Within HSE06 ΔSCF on r²SCAN+rVV10 geometries, a surface Zr atom (bonded to 6 O, and to N of the adsorbate; 1.5 Å below the adsorbate-free surface's top heavy atom) beside intact adsorbed SiMe2(NMe2)2 on hydroxylated monoclinic ZrO2(-111) surface (4.5 bridging OH/nm²) (θ = 0.75 nm⁻²) (remark: its lab check passed, but had no case like this; a bond of the surface opens; less sure for a transition metal in a compound) is found to have a Zr 3d5/2 core-level shift with respect to the substrate line of -0.15 eV.